When Bi3In4Au3 (#156) is calculated with PET-MAD-S 1.6 (machine-learned potential), the lowest zone-center optical phonon frequency (negative if imaginary) is 12.18 1/cm. When NiSiSe (#29) is calculated with PBEsol, the lowest zone-center optical phonon frequency (negative if imaginary) is 122.3 1/cm. We ran PET-OMat-S (machine-learned potential) on ZnNi8Co2 (#12) and found that its lowest zone-center optical phonon frequency (negative if imaginary) is 145.0 1/cm. When Cs4TeHI (#107) is calculated with r2SCAN, the lowest zone-center optical phonon frequency (negative if imaginary) is 25.52 1/cm. When CaAuSb (P63mc) is calculated with AM05, the lowest zone-center optical phonon frequency (negative if imaginary) is 56.07 1/cm. We ran PBEsol on Zn5S2SeTe2 (#119) and found that its lowest zone-center optical phonon frequency (negative if imaginary) is 43.87 1/cm. We ran PBEsol on CoMn2 (#141) (remark: not the ground state; doubtful) and found that its lowest zone-center optical phonon frequency (negative if imaginary) is 124.1 1/cm. When Al5P2As2Sb (Cm) is calculated with PBEsol, the lowest zone-center optical phonon frequency (negative if imaginary) is 62.94 1/cm. When GaCoRhMn (#216) is calculated with r2SCAN, the lowest zone-center optical phonon frequency (negative if imaginary) is 198.1 1/cm. When Cu2NiCo2 (#166) is calculated with EAM (force field), the lowest zone-center optical phonon frequency (negative if imaginary) is 71.92 1/cm. When BiHgAs (#156) is calculated with PET-OMat-S (machine-learned potential) (remark: doubtful: it relaxed to a cell whose proportions differ from the given one's by over 8%), the lowest zone-center optical phonon frequency (negative if imaginary) is 49.03 1/cm. When Pb5S4Se (#87) is calculated with PET-MAD-S 1.6 (machine-learned potential), the lowest zone-center optical phonon frequency (negative if imaginary) is 32.58 1/cm. We ran MACE-MPA-0 (machine-learned potential) on Al3RhIr2Hf3 (#189) and found that its lowest zone-center optical phonon frequency (negative if imaginary) is 88.01 1/cm. We ran PET-OMAD-S (machine-learned potential) on ZnRh2Ir (#119) and found that its lowest zone-center optical phonon frequency (negative if imaginary) is 158.7 1/cm. We ran PBEsol on La5SnTe4 (I4/m) and found that its lowest zone-center optical phonon frequency (negative if imaginary) is 51.25 1/cm. We ran PET-OMat-S (machine-learned potential) on Ga2ZnV (#119) and found that its lowest zone-center optical phonon frequency (negative if imaginary) is 110.8 1/cm. When Cu3PtCo3 (#160) is calculated with EAM (force field), the lowest zone-center optical phonon frequency (negative if imaginary) is 40.45 1/cm. We ran PET-OMat-S (machine-learned potential) on AuIrSr4 (#123) and found that its lowest zone-center optical phonon frequency (negative if imaginary) is 24.09 1/cm. When SnNiCuAg (#166) is calculated with PBEsol, the lowest zone-center optical phonon frequency (negative if imaginary) is 55.38 1/cm. We ran PBEsol on SnZrHf (#62) and found that its lowest zone-center optical phonon frequency (negative if imaginary) is 64.77 1/cm. We ran MACE-MPA-0 (machine-learned potential) on Al3Ga2Zn2 (#12) and found that its lowest zone-center optical phonon frequency (negative if imaginary) is 46.99 1/cm. When SnCu2Zr (#194) is calculated with MACE-MPA-0 (machine-learned potential), the lowest zone-center optical phonon frequency (negative if imaginary) is 85.28 1/cm. When AgPd2Zr (#123) is calculated with SevenNet-0 (machine-learned potential), the lowest zone-center optical phonon frequency (negative if imaginary) is 67.25 1/cm. When Sn2InAu8 (#12) is calculated with PBEsol, the lowest zone-center optical phonon frequency (negative if imaginary) is 31.19 1/cm. We ran PET-OMat-S+D3(BJ) (machine-learned potential) on HfS2Br2 (#12) and found that its lowest zone-center optical phonon frequency (negative if imaginary) is 64.84 1/cm. When In3Ga2P2Sb3 (R3m) is calculated with PET-OMAD-S+D3(BJ) (machine-learned potential), the lowest zone-center optical phonon frequency (negative if imaginary) is 24.30 1/cm. When AlGa3Co4 (#123) is calculated with r2SCAN, the lowest zone-center optical phonon frequency (negative if imaginary) is 106.4 1/cm. When RhMoZr6 (#139) is calculated with PBEsol, the lowest zone-center optical phonon frequency (negative if imaginary) is 108.3 1/cm. When Hf4S7Se (#8) is calculated with MACE-MPA-0+D3(BJ) (machine-learned potential), the lowest zone-center optical phonon frequency (negative if imaginary) is 41.92 1/cm. We ran PBEsol on Fr2BiF6 (P-3m1) and found that its lowest zone-center optical phonon frequency (negative if imaginary) is 38.82 1/cm. We ran PET-MAD-S 1.6 (machine-learned potential) on HfTlSe2Cl (#11) and found that its lowest zone-center optical phonon frequency (negative if imaginary) is 25.67 1/cm. We ran PBEsol on CaMgSb2 (Pmmn) and found that its lowest zone-center optical phonon frequency (negative if imaginary) is 43.99 1/cm.